Computed values

- SnZrSr2O6 (space group No. 123): HSE06@PBE calculated direct band gap 4.790 eV
- Al2PbSiO6 (space group No. 164): LDA (remark: doubtful: it includes the strain energy of another functional's geometry) ΔEf -2.4 eV atom⁻¹
- spinel zinc gallate: PBEsol calculated band gap 2.4 eV
- ordered Hf0.5Ti0.5NbC2 (space group No. 12): PBEsol volume 11 A^3/atom
- In3NPAs (space group P3m1): PET-OMat-S (machine-learned potential) (remark: without LO-TO splitting) ω_max(Γ) 470 cm-1
- GeHfO3 (space group No. 38): PBEsol (remark: doubtful: it includes the strain energy of another functional's geometry) ΔEf -2.4 eV atom⁻¹
- ordered GeSe0.75Te0.25 (space group No. 6), -2.4% biaxial strain in the (001) plane: rev-vdW-DF2 calculated band gap 0.0 eV
- SnMnCl6 (space group No. 146), +3% biaxial strain in the (0001) plane: LDA max. atomic spin moment ms 4.726 Bohr magnetons